Formula, Space group, Theory, Bulk modulus [GPa], expt.
MnHg2In4Sn2, P2/m, r²SCAN, 46, -
tetragonal TiMo4N3, "I4/mmm, No. 139", LDA, 335, -
hexagonal Ta2Mn3Si, "P63/mmc, No. 194", r²SCAN, 202, -
trigonal CuSbTe2, "P3m1, No. 156", r²SCAN+rVV10, 57, -
triclinic Sc4Zr3O12, "P-1, No. 2", r²SCAN, 193, -
B5C2, C2/c, r²SCAN+rVV10, 269, -
Sc3Hf6Ir6PdPt2Bi3Sb6, P3m1, r²SCAN, 143, -
TiP-type HfP, P63/mmc, r²SCAN, 153, -
monoclinic Ag2HgSnTe2Se2, "C2, No. 5", r²SCAN+rVV10, 36, -
spinel Ni2GeO4, -, r²SCAN+U+rVV10, 213, bulk modulus 203 GPa
cubic InAlO2, "Fd-3m, No. 227", r²SCAN, 106, -
trigonal Sb5Te4, "P-3m1, No. 164", r²SCAN+D4, 39, -